Calculated properties

1. (111) surface of iridium with 25% of its fcc hollows occupied by oxygen in a 2×2 superstructure, surface Ir atom (bonded to H and 9 Ir; 1.2 Å below the adsorbate-free surface's top heavy atom) beside intact adsorbed SiH2(NMe2)2, coverage 0.98 × 10¹⁴ cm⁻²: RPBE ΔSCF on r2SCAN+rVV10 geometries (remark: its lab check passed, but had no case like this; at best metastable, as a reacted form is lower) core-level Ir 4f7/2 binding energy (from the Fermi level, calibrated to one measured line) 60.44 eV, core-level Ir 4f7/2 binding-energy shift (relative to the substrate's own line) -0.36 eV